Computed values

| Formula | Symmetry | Case | Functional | Remark | Result |
|---|---|---|---|---|---|
| LiAuP2 | C2/m | Hg substituting for Au, 1 in 12 | HSE06 | doubtful: it includes the strain energy of another functional's geometry | substitution energy 0.9 eV |
| monoclinic ordered Ge0.5Si0.5O2 | #14 | (001) surface plane, 4.7-Å-thick slab | PBEsol | - | calculated lowest direct band-gap energy E_dir 4.154 eV |
| tetragonal Sc3Ru2Ni | #123 | (110) surface plane, 6.7-Å-thick slab | vdW-DF-cx | - | E_vac − EF 4.2 eV |
| orthorhombic Ba5Ca | #38 | (110) surface plane, 9.1-Å-thick slab | PBEsol | - | near-Fermi-level density of states (DOS, window half-width ≈ 0.2 eV) 1.487 states/eV per atom |